Simulation summary

With r²SCAN+SOC, we obtain for electrons in Ca5SnS6 (C2/m) a Seebeck coefficient at 600 K (doping 1e+18 per cm³) of -601 μV/K, a Seebeck coefficient at 600 K (doping 1e+19 per cm³) of -403 μV/K, a Seebeck coefficient at 600 K (doping 1e+20 per cm³) of -212 μV/K and a Seebeck coefficient at 600 K (doping 1e+21 per cm³) of -62 μV/K.

With r²SCAN+SOC, we obtain for holes in yttrium oxycyanamide (P-3m1) a Seebeck coefficient at 600 K (doping 1e+18 per cm³) of 809 μV/K, a Seebeck coefficient at 600 K (doping 1e+19 per cm³) of 610 μV/K, a Seebeck coefficient at 600 K (doping 1e+20 per cm³) of 412 μV/K and a Seebeck coefficient at 600 K (doping 1e+21 per cm³) of 213 μV/K.

With r²SCAN+SOC, we obtain for holes in KMgSb (P4/nmm) a Seebeck coefficient at 600 K (doping 1e+18 per cm³) of 589 μV/K, a Seebeck coefficient at 600 K (doping 1e+19 per cm³) of 392 μV/K, a Seebeck coefficient at 600 K (doping 1e+20 per cm³) of 204 μV/K and a Seebeck coefficient at 600 K (doping 1e+21 per cm³) of 76 μV/K.

Calculations on electrons in ZnIn2TeSe3 (P1) with r²SCAN+SOC yield a Seebeck coefficient at 600 K (doping 1e+18 per cm³) of -342 μV/K, a Seebeck coefficient at 600 K (doping 1e+19 per cm³) of -162 μV/K and a Seebeck coefficient at 600 K (doping 1e+20 per cm³) of -63 μV/K.

Calculations on holes in alpha-sodium disulfide with HSE06+SOC yield a Seebeck coefficient at 600 K (doping 1e+18 per cm³) of 685 μV/K, a Seebeck coefficient at 600 K (doping 1e+19 per cm³) of 487 μV/K, a Seebeck coefficient at 600 K (doping 1e+20 per cm³) of 295 μV/K and a Seebeck coefficient at 600 K (doping 1e+21 per cm³) of 130 μV/K.

With r²SCAN+SOC, we obtain for holes in LaBiS3 (P2_1/m) (remark: The undoped crystal's own electrons and holes change the coefficient by 10 μV/K or more up to 10¹⁸ per cm³ at 900 K, and the second set's often at heavier doping and lower temperature too. Those values hang on the gap, and on giving electrons and holes the same relaxation time. r2SCAN usually makes a gap too narrow. HSE06 gives these bands a gap of 1.32 eV) a Seebeck coefficient at 600 K (doping 1e+18 per cm³) of 663 μV/K, a Seebeck coefficient at 600 K (doping 1e+19 per cm³) of 465 μV/K, a Seebeck coefficient at 600 K (doping 1e+20 per cm³) of 267 μV/K and a Seebeck coefficient at 600 K (doping 1e+21 per cm³) of 77 μV/K.

With HSE06+SOC, we obtain for electrons in ordered Hf0.5Zr0.5O2 (I4_1md) a Seebeck coefficient at 600 K (doping 1e+18 per cm³) of -784 μV/K, a Seebeck coefficient at 600 K (doping 1e+19 per cm³) of -586 μV/K, a Seebeck coefficient at 600 K (doping 1e+20 per cm³) of -388 μV/K and a Seebeck coefficient at 600 K (doping 1e+21 per cm³) of -199 μV/K.

Calculations on electrons in Ba2PdF6 (Cmce) with HSE06+SOC (remark: The electrons are so heavy that they may hop rather than move in bands, which the calculation assumes) yield a Seebeck coefficient at 600 K (doping 1e+18 per cm³) of -806 μV/K, a Seebeck coefficient at 600 K (doping 1e+19 per cm³) of -608 μV/K, a Seebeck coefficient at 600 K (doping 1e+20 per cm³) of -409 μV/K and a Seebeck coefficient at 600 K (doping 1e+21 per cm³) of -205 μV/K.

With r²SCAN+SOC, we obtain for holes in Al2SiO (I-42d) (remark: The undoped crystal's own electrons and holes change the coefficient by 10 μV/K or more up to 10²⁰ per cm³ at 300 K, up to 10²¹ at 600 K and up to 10²¹ at 900 K, and the second set's often at heavier doping and lower temperature too. Those values hang on the overlap, and on giving electrons and holes the same relaxation time. r2SCAN can close a real gap. HSE06 gives these bands no gap) a Seebeck coefficient at 600 K (doping 1e+18 per cm³) of 26 μV/K, a Seebeck coefficient at 600 K (doping 1e+19 per cm³) of 27 μV/K, a Seebeck coefficient at 600 K (doping 1e+20 per cm³) of 35 μV/K and a Seebeck coefficient at 600 K (doping 1e+21 per cm³) of 48 μV/K.

With HSE06+SOC, we obtain for holes in matlockite-type SrClF (P4/nmm) a Seebeck coefficient at 600 K (doping 1e+18 per cm³) of 824 μV/K, a Seebeck coefficient at 600 K (doping 1e+19 per cm³) of 625 μV/K, a Seebeck coefficient at 600 K (doping 1e+20 per cm³) of 428 μV/K and a Seebeck coefficient at 600 K (doping 1e+21 per cm³) of 240 μV/K.

With HSE06+SOC, we obtain for holes in Hf2Ni2GaBi (I-42d) a Seebeck coefficient at 600 K (doping 1e+18 per cm³) of 33 μV/K, a Seebeck coefficient at 600 K (doping 1e+19 per cm³) of 428 μV/K, a Seebeck coefficient at 600 K (doping 1e+20 per cm³) of 277 μV/K and a Seebeck coefficient at 600 K (doping 1e+21 per cm³) of 104 μV/K.

Calculations on holes in lonsdaleite silicon with r²SCAN+SOC (remark: The undoped crystal's own electrons and holes change the coefficient by 10 μV/K or more up to 10¹⁸ per cm³ at 600 K and up to 10¹⁹ at 900 K, and the second set's often at heavier doping and lower temperature too. Those values, of which some even have their sign reversed, hang on the gap, and on giving electrons and holes the same relaxation time. r2SCAN usually makes a gap too narrow. HSE06 gives these bands a gap of 0.95 eV) yield a Seebeck coefficient at 600 K (doping 1e+18 per cm³) of 474 μV/K, a Seebeck coefficient at 600 K (doping 1e+19 per cm³) of 331 μV/K, a Seebeck coefficient at 600 K (doping 1e+20 per cm³) of 152 μV/K and a Seebeck coefficient at 600 K (doping 1e+21 per cm³) of 50 μV/K.